Within PBE, a substitutional B impurity at the Zn site (site 2 of 4) in rhombohedral ordered Mg₀.₂Zn₀.₈S₀.₂Se₀.₈ in R3m (substitution level 1/12) (remark: doubtful) is found to have a net spin moment of the cell of 0.286 μB and a largest spin moment on one atom of 0.063 μB.

A sheet of monoclinic NbMoSe₄ in Cm (2-layer slab) was studied in PBE+D3(BJ), where its density of states within about 0.2 eV of the Fermi level equals 0.634 states/eV per atom.

monoclinic MoSeTe in Pm was studied in PBE+D3(BJ), where its volume equals 22.3 Å³/atom.

Within PET-OMat-S (machine-learned potential), the (112̄0) facet of rhombohedral GaBN₂ in R3m (5.8 Å slab) is found to have a surface energy of 0.12 J/m2.